CCC on the Co/Si-terminated (110) surface of CoSi2
functional: rev-vdW-DF2
shortest bond from adsorbate C to surface Co: 1.90 Å
shortest bond from adsorbate C to surface Si: 1.91 Å
C-C bond length within the adsorbate: 1.31 Å